Formula  Space group  Theory  Remark  Maximum zone-center phonon frequency (no LO-TO splitting) [cm-1]
NiAs-type PtBi  P63/mmc  GGA-PBEsol  without LO-TO splitting  171
C5 Hf1 N8  I-4  PET-OMat-S (machine-learned potential)  without LO-TO splitting  1494